First-principles data

Within rev-vdW-DF2, the bond-breaking step MoCl5* → MoCl4* + Cl* on hydrogen-precovered molybdenum (110), 10.7 H nm⁻² (1.12 nm² cell) (remark: the saddle has no imaginary mode on a rigid slab; the layer rearranges into a higher form than its reference, and a lower one may exist) is found to have a Mo-Cl distance in the transition state (breaking bond) of 3.17 Å, a net Bader charge on the adsorbate in the transition state of -1.67 e and a zero-point correction to the forward barrier of 0.00 eV.